{"formula": "InGaZnO4 in the amorphous phase", "case": "Zn atom (bonded to 4 O; 3.39 Å from the defect) at interstitial H (charge -1; as a hydroxyl; nearest metals Ga at 2.7 Å, In at 2.8 Å, In at 2.8 Å, Zn at 2.9 Å and In at 2.9 Å)", "xc": "LAK on r²SCAN geometries", "remark": "such values missed their lab check; a learned potential made the glass; it may ionize in a larger cell; metals trap two of the electrons, and in HSE06 such forms are almost never as stable as charge +1", "quadrupole coupling C_Q of ⁶⁷Zn [MHz]": 17.3}
{"formula": "gas-phase reaction Hf(CH3O)3Cp + Si(NH2)4 → Hf(CH3O)2(NH2)Cp + Si(NH2)3(OCH3)", "case": "second reactant: a molecular model of an amino group; surface modeled: silicon nitride", "xc": "transition-state theory with Eckart tunneling on ωB97M-V//ωB97X-D3(BJ)", "remark": "not checked against measurements; another of the model's groups binds in the highest saddle, which may lie too low; overstated, as the saddle lies below the reactants", "log10 of the rate constant in cm³ molecule⁻¹ s⁻¹ (100 °C, high-pressure limit)": -15.2, "log10 of the rate constant in cm³ molecule⁻¹ s⁻¹ (200 °C, high-pressure limit)": -15.6, "log10 of the rate constant in cm³ molecule⁻¹ s⁻¹ (300 °C, high-pressure limit)": -15.8, "log10 of the rate constant in cm³ molecule⁻¹ s⁻¹ (400 °C, high-pressure limit)": -15.9}
{"formula": "a-In–Ga–Zn–O with cation ratio In:Ga:Zn = 5:1:3", "case": "O atom (bonded to 3 In and 1 Ga at 1.85 to 2.34 Å), defect-free, quenched sample 1", "xc": "HSE06 on r²SCAN geometries", "remark": "such values missed their lab check; a learned potential made the glass", "quadrupole coupling C_Q of ¹⁷O [MHz]": 2.59}
{"formula": "amorphous indium zinc oxide with an atomic In:Zn ratio of 1:5", "case": "Zn atom (bonded to 4 O; 3.67 Å from the defect) at an O vacancy holding one H (charge +1; as H on metal; the missing O was bonded to 4 Zn; nearest metals Zn at 2.0 Å, Zn at 2.1 Å, Zn at 2.2 Å, Zn at 2.6 Å and Zn at 3.6 Å)", "xc": "DFT-r2SCAN", "remark": "such values missed their lab check; a learned potential made the glass; includes a lasting rearrangement of the glass; the sign means little, as η is near 1", "quadrupole coupling C_Q of ⁶⁷Zn [MHz]": 18.9, "field-gradient asymmetry η": 0.93}
{"formula": "wurtzite-type GaN with Sc substituting 41.7% of the cations in c-axis-oriented columns", "case": "stress-free, Ga28Sc20N48 cell, single domain", "xc": "r²SCAN+rVV10", "remark": "this method missed its lab check", "piezoelectric constant d33 [pm/V]": 16.6, "piezoelectric constant d31 [pm/V]": -6.3, "piezoelectric constant d15 [pm/V]": -3.1, "piezoelectric constant d33,f of a clamped film (along c) [pm/V]": 9.17}
{"formula": "wurtzite AlN (0001) film sandwiched between short-circuited RuO2-terminated SrRuO3(001) electrodes", "case": "8 cation planes thick, cubic perovskite SrRuO3 strained to fit the film, single domain", "xc": "r²SCAN+rVV10", "remark": "the same calculation in HSE06 missed its lab check; an electrode reconstructed; an interface reacted; sensitive to spin", "electron barrier (interface that the polarization points away from) [eV]": 3.25, "electron barrier (interface that the polarization points toward) [eV]": 2.37, "hole barrier (interface that the polarization points away from) [eV]": 1.65, "hole barrier (interface that the polarization points toward) [eV]": 2.54}
{"formula": "adatom of H on the Se face on free-standing monolayer WSSe (Janus 2H)", "xc": "r²SCAN+rVV10 with spin–orbit coupling", "remark": "the same atoms are lower as another defect; such values missed their lab check", "transition level above valence band (+1/0) [eV]": 0.44, "transition level below conduction band (+1/0) [eV]": 1.14, "transition level relative to the vacuum level (+1/0) [eV]": -4.99, "transition level above valence band (0/-1) [eV]": 1.33, "transition level below conduction band (0/-1) [eV]": 0.25, "transition level relative to the vacuum level (0/-1) [eV]": -4.09}
{"formula": "adsorbed SiCl3N(CH3)2 on Ni/Si-terminated NiSi(111)", "xc": "r²SCAN+rVV10//rev-vdW-DF2", "remark": "the same calculation in rev-vdW-DF2 missed its lab check", "adsorption energy (negative if bound) [eV]": -0.87, "formation energy (against CH4(g), NH3(g), SiH4(g), HCl(g) and H2(g)) [eV]": -1.87}
{"formula": "one Ru atom on free-standing monolayer 1H-WS2 with O in place of one S of the upper face", "xc": "RPBE on r²SCAN+rVV10 geometries", "remark": "the same calculation in r2SCAN+rVV10 missed its lab check", "binding energy (at its deepest site, against the free atom, positive if bound) [eV]": 1.94, "energy relative to the free atom (at the transition state for passing through) [eV]": 2.27, "energy relative to an adatom on the pristine sheet (at its deepest site) [eV]": -0.01, "energy relative to an adatom on the pristine sheet (at the transition state for passing through) [eV]": 4.20}
{"formula": "decomposition of adsorbed TaNBr4 to adsorbed TaNBr3 and adsorbed Br on the nitrogen-terminated (10-11) face of ε-TaN", "xc": "RPBE//rev-vdW-DF2", "activation barrier from the adsorbed reactant [eV]": 0.20}
{"formula": "reaction Co(CO)4(g) + SiH3CH3(g) → CoSi(s) + 4 CO(g) + 3/2 H2(g) + CH3(g)", "xc": "r²SCAN+rVV10//rev-vdW-DF2", "remark": "this method missed its lab check, putting depositions too far uphill", "electronic reaction energy [eV]": 3.34, "reaction free energy with each gas at 1 bar (200 °C) [eV]": 0.29, "reaction free energy with each gas at 1 bar (300 °C) [eV]": -0.28, "reaction free energy with each gas at 1 bar (400 °C) [eV]": -0.84}
{"formula": "reactant complex of the gas-phase ligand exchange Ru(dmpd)2 + Al(CH3)3 → Ru(dmpd)(CH3) + Al(dmpd)(CH3)2", "case": "singlet; dmpd: 2,4-dimethylpentadienyl", "xc": "PW6B95-D3(BJ)//ωB97X-D3(BJ)", "remark": "not checked against measurements", "enthalpy at 298 K relative to the separated reactants [kJ/mol]": -33.6}
{"formula": "scandium trialuminide (Al3Sc)", "sg": "Pm-3m, #221", "case": "substrate-free layer, 1.18 nm thick, parallel to the (111) plane, 5 atomic layers, with 3.5 Cl atoms/nm² adsorbed in an ordered layer on the top face, 300 K, current along [10-1], by projection on atomic spheres", "xc": "DFT-r2SCAN", "share of the ballistic conductance (on the adsorbed Cl) [%]": 1.8, "share of the ballistic conductance (layer 1 from the top, Al/Sc) [%]": 22.3, "share of the ballistic conductance (layer 2 from the top, Al/Sc) [%]": 17.1, "share of the ballistic conductance (layer 3 from the top, Al/Sc) [%]": 15.6, "share of the ballistic conductance (layer 4 from the top, Al/Sc) [%]": 20.1, "share of the ballistic conductance (layer 5 from the top, Al/Sc) [%]": 23.1}
{"formula": "gas-phase reaction HfCp2Cl2 + SiH3NHSiH3 → Hf(N(SiH3)2)CpCl2 + CpH", "case": "second reactant: a molecular model of an imide bridge; surface modeled: silicon nitride", "xc": "r²SCAN-D4//ωB97X-D3(BJ)", "remark": "not checked against measurements", "activation enthalpy at 298 K (from separated reactants, singlet path) [kJ/mol]": 105.8}
{"formula": "amorphous SiO2 of ordinary density, built by bond switching", "case": "one N2 molecule, at one cell's lowest site, centred 3.25 Å from the nearest atom of the undisturbed glass, closest contact N to O 3.13 Å", "xc": "r²SCAN on r²SCAN+rVV10 geometries", "remark": "not checked against measurements; the glass is a bond-switching model", "solution energy (from the free gas, negative if bound) [eV]": -0.08}
{"formula": "Ruddlesden-Popper Ca4Zr3O10", "case": "stress-free, space group P21/c, the ideal Ruddlesden-Popper cell's axes a ≤ b, single domain at 0 K and fixed strain", "xc": "DFT-PBEsol", "remark": "not checked against measurements; the Ruddlesden-Popper cell can't hold tilts that may lower it", "permittivity between fields of ±1 MV/cm (along b)": 28.2, "polarization induced by 1 MV/cm (along b) [μC/cm²]": 2.41, "energy density stored at 1 MV/cm (along b) [J/cm³]": 1.20}